DFT results

Compound  Symmetry  Functional  Remark  net magnetization [Bohr magnetons per atom]
MnPd7As2  I4/mmm  r2SCAN meta-GGA  -  0.5
Ne63Li  Fm-3m  r2SCAN meta-GGA  the magnetic order is undecided  0.0
Zn15MoO16  Cm  r2SCAN meta-GGA  -  0.0
Cu4ZnAl5  P-3m1  r2SCAN meta-GGA  -  0.0
CsPrS2  R-3m  r2SCAN meta-GGA  4f moments left out  0.0
Mg8Sn8Sb15F  C2  HSEsol  -  0.0
Ba2ReN3  Cmce  r2SCAN meta-GGA  -  0.0
Sc5InN4  R-3m  r2SCAN meta-GGA  -  0.0